First-principles data

## CaPd₂Sn₂ (#139)
LDA results
DOS near EF (about ±0.2 eV): 0.508 states/eV per atom